DFT results

compound, symmetry, case, functional, result
Ti3Sn7O20, Cmmm, "(100) face, terminated by 5 O, with Ti3Sn7O10 beneath, from the bulk band edges", DFT-r2SCAN, VBM depth below vacuum 7.98 eV
CuBSe2, Pna21, "F on Se's site, site 4a at 0.11 0.14 0.61", r²SCAN with HSE06 band edges, transition level ε(−1/+1) measured from the VBM 1.14 eV; transition level ε(−1/+1) measured down from the CBM 1.47 eV; transition level ε(−2/−1) measured from the VBM 2.07 eV; transition level ε(−2/−1) measured down from the CBM 0.54 eV
ordered AgIn0.5Ga0.5Se2, I-4, "(102) face, Se-terminated, with Ag2InGaSe2 beneath, from the bulk band edges", DFT-HSE06, VBM depth below vacuum 6.02 eV
NaSr3SbO6, R-3c, "(11-20) face, terminated by 2 Sr, with 2 O beneath, from the bulk band edges", DFT-HSE06, conduction band minimum below the vacuum level 0.02 eV